DFT results

Si(110), with one H on each top Si atom, then modified (added HF: 1.6 per nm²), recoil ejection of SiHF2 from the surface, kick along the outward normal to the group SiHF2 as a whole, which has 1 Si-Si bond to the surface and whose Si lies 0.91 Å below the highest atom, 1.25 nm² cell at 0 K
functional: r²SCAN
length of its Si-Si bond to the surface (before the kick): 2.35 Å
Si-H bond length within the group before the kick: 1.47 Å
mean Si–F bond distance within the group prior to the kick: 1.60 Å
summed Bader atomic charges of the moiety before the momentum kick: -0.22 e